{"compound": "V4W3Cr", "space_group": "P4/mmm", "system": "(110) surface, 4.3 Å film", "method": "WC", "remark": "doubtful: it includes the strain energy of another functional's geometry", "surface energy [J/m2]": 3.33}
{"compound": "monoclinic Ni4ZnAl(1 0 0)", "space_group": "C2/m, monoclinic", "system": "11.5 Å slab", "method": "DFT (PBEsol)", "work function [eV]": 4.56}
{"compound": "monoclinic ZrTeS4", "space_group": "P2/m, monoclinic", "system": "freestanding sheet, 4-layer slab", "method": "HSE06+D3", "computed band gap [eV]": 1.61}
{"compound": "CoRhAs2", "space_group": "Pmn21", "method": "DFT (PBEsol)", "density of states within about 0.4 eV of the Fermi level [states/eV per atom]": 0.540}
{"compound": "delafossite ScCuO2", "space_group": "R-3m, rhombohedral", "system": "Ta at the Sc position (Ta_{Sc}), 1 out of 7", "method": "hybrid DFT (HSE06)", "remark": "doubtful: it includes the strain energy of another functional's geometry", "substitution energy [eV]": 5.22}
{"compound": "CdIn2SnO6", "space_group": "R3", "system": "neutral Cd-on-In antisite (site 2 of 2), 30-atom cell", "method": "DFT (LDA)", "net spin moment of the cell [μB]": 1, "largest spin moment on one atom [μB]": 0.157}
{"compound": "tetragonal Ta3NbRu4", "space_group": "I4/mmm, tetragonal", "method": "optPBE-vdW", "volume [Å³/atom]": 16.1}
{"compound": "monoclinic Co3Tl2O8", "space_group": "C2/m, monoclinic", "method": "DFT (PBEsol)", "bulk modulus [GPa]": 155}
{"compound": "orthorhombic LaZr2NiN4", "space_group": "Cmcm, orthorhombic", "method": "DFT (PBEsol)", "density of states within about 0.4 eV of the Fermi level [states/eV per atom]": 0.382}
{"compound": "tetragonal ZrTa2Nb3", "space_group": "P4/mmm, tetragonal", "system": "neutral interstitial N atom (N_{i}), 24-site supercell", "method": "r²SCAN+SOC", "density of states within about 0.4 eV of the Fermi level [states/eV per atom]": 1.238}
{"compound": "trigonal TiNb3C2P2(11-20)", "space_group": "P3m1, trigonal", "system": "8.1 Å slab", "method": "r²SCAN+SOC", "remark": "doubtful: it includes the strain energy of another functional's geometry", "surface energy [J/m2]": 2.61}
{"compound": "monoclinic WRu2", "space_group": "C2/c, monoclinic", "system": "Hf at the W position (Hf_{W}), 1 out of 16", "method": "HISS", "density of states within about 0.4 eV of the Fermi level [states/eV per atom]": 0.496}
{"compound": "tetragonal SrRhGa(1 0 0)", "space_group": "P4/nmm, tetragonal", "system": "4.4 Å slab", "method": "DFT (PBEsol)", "surface energy [J/m2]": 1.01}
{"compound": "monoclinic HfNb2Mo8(0 0 1)", "space_group": "C2/m, monoclinic", "system": "20.6 Å slab", "method": "MACE-MPA-0 (machine-learned potential)", "surface energy [J/m2]": 2.85}
{"compound": "tetragonal scandium nickel borocarbide(1 0 0)", "space_group": "I4/mmm, tetragonal", "system": "8.4 Å slab", "method": "vdW-DF3-opt2", "remark": "doubtful: it includes the strain energy of another functional's geometry", "surface energy [J/m2]": 2.63}
{"compound": "rhombohedral Ru6Pt(0001)", "space_group": "R-3m, rhombohedral", "system": "15.4 Å slab", "method": "r²SCAN+SOC", "surface energy [J/m2]": 2.56}